O on C's site near the interface of SiO2 on the polar faces of 4H-SiC, 0.1 Å into the amorphous SiO2 from interface 2, the C face, (000-1), of 4H-SiC against SiO2, at a site bonded to 4 Si; HSE06 (remark: one site in one model); net spin moment, q = 0 0.00 Bohr magnetons; minimum bond length at the O atom (O–Si bond), charge state 0 1.624 Å; intrinsic atomic orbital (IAO) partial charge of O in charge state 0 -0.91 e